DFT results

TaN(100) (cubic, clean, distorted), surface Ta atom (bonded to 5 N, and to Cl of the adsorbate; 0.6 Å below the adsorbate-free surface's top heavy atom) beside reacted ClF3 (split into Cl (on Ta) and 3 × F (on Ta)), adsorbate coverage of 0.65 per nm² by r²SCAN ΔSCF on r²SCAN+rVV10 geometries (remark: its lab check passed, but had no case like this; the thin slab distorts; the surface is metastable, as it has a lower form; the slab is probably too thin, so it may be 0.4 eV off; other products may be lower) -> binding energy offset of the tantalum 4f7/2 photoemission peak from the substrate's own peak 0.17 eV, initial-state component of the Ta 4f7/2 binding energy shift with respect to the substrate line 0.13 eV, relaxation contribution to the Ta 4f7/2 chemical shift with respect to the substrate peak 0.04 eV